Simulation summary

According to r2SCAN, tetragonal LaAuSb$_2$ [P4/nmm, No. 129] has an E$_{form}$ of -0.9 eV per atom.